Calculated properties

Nb3SiC (Cmcm) | r²SCAN | formation energy: -0.71 eV/atom
orthorhombic KCaAt₃ (Cmcm) | r2SCAN+rVV10 | formation energy: -1.54 eV/atom
monoclinic Ag₅NiCl₁₂ (C2/m) | r2SCAN+U+rVV10 | formation energy: -0.54 eV/atom
tetragonal ScZr₂Zn₃ (P4/mmm) | r²SCAN | formation energy: -0.34 eV/atom
monoclinic Sr₂Pd₆BiSb (C2/m) | r²SCAN | formation energy: -0.58 eV/atom
YMgAgIn (F-43m) | r²SCAN | formation energy: -0.41 eV/atom
orthorhombic Ca₆Bi₃O (Cmc2₁) | r2SCAN+rVV10 | formation energy: -1.35 eV/atom
monoclinic V₆W₃Ru (P2₁/m) | r²SCAN | formation energy: -0.18 eV/atom
monoclinic SrSc₄Si₅O₁₇ (P2₁/m) | r²SCAN | formation energy: -3.41 eV/atom
rhombohedral Ba₂Mg₇ (R-3m) | r²SCAN | formation energy: -0.07 eV/atom
rhombohedral Cd₃UO₆ (R-3) | r²SCAN | formation energy: -2.08 eV/atom
orthorhombic Ba₂Ag₅GaAl₄ (Amm2) | r²SCAN | formation energy: -0.32 eV/atom
orthorhombic Ba₃Zn₉In₂ (Immm) | r²SCAN | formation energy: -0.20 eV/atom
orthorhombic BaCaZnTe₃ (Cmcm) | r2SCAN+rVV10 | formation energy: -1.51 eV/atom
tetragonal Mg₂Rh₄AlSi (P4/mmm) | r²SCAN | formation energy: -0.88 eV/atom
tetragonal Cs₄OBr₂ (I4/mmm) | r2SCAN+rVV10 | formation energy: -1.66 eV/atom
rhombohedral NaAc₂TaS₆ (R-3) | r2SCAN+rVV10 | formation energy: -1.86 eV/atom
trigonal KBiMnCl₆ (P-31c) | r2SCAN+U+rVV10 | formation energy: -1.57 eV/atom
rhombohedral InHf₂(PO₄)₃ (R-3c) | r²SCAN | formation energy: -2.84 eV/atom
HfTcRhSn (F-43m) | r²SCAN | formation energy: -0.65 eV/atom
triclinic C₃H₄N₃ORbS₃ (P-1) | r2SCAN+rVV10 | formation energy: -0.41 eV/atom
orthorhombic BaPdCl₄ (Pbcn) | r2SCAN+rVV10 | formation energy: -1.85 eV/atom
orthorhombic TaPt₂Cu (Pmmn) | r²SCAN | formation energy: -0.64 eV/atom
monoclinic Ta₂Mn₄Al₃C₃ (C2/c) | r²SCAN | formation energy: -0.32 eV/atom
trigonal HfZrO (P3m1) | r²SCAN | formation energy: -1.89 eV/atom
orthorhombic IrSn₂ (Cmce) | r²SCAN | formation energy: -0.27 eV/atom
tetragonal lutetium orthovanadate (P4/nbm) | r²SCAN | formation energy: -3.17 eV/atom
monoclinic Ba₆AgSe₂I₃ (C2/m) | r2SCAN+rVV10 | formation energy: -1.63 eV/atom
monoclinic NaLaSiS₄ (P2₁) | r²SCAN | formation energy: -1.61 eV/atom
orthorhombic Ag(OH)F (P2₁2₁2₁) | r²SCAN | formation energy: -0.97 eV/atom
triclinic Mg₂Ru₇O₁₈ (P-1) | r²SCAN | formation energy: -1.29 eV/atom
TiMnCo2Rh2Al2 (P-4m2) | r²SCAN | formation energy: -0.74 eV/atom